DFT results

[SevenNet-l3i5 (machine-learned potential)] VSi2C3 [Cm, No. 8]: volume = 10.8 Å³ per atom
[rev-vdW-DF2] SbN9 [R-3, No. 148], under an applied pressure of 0.5 GPa: volume = 13.9 Å³ per atom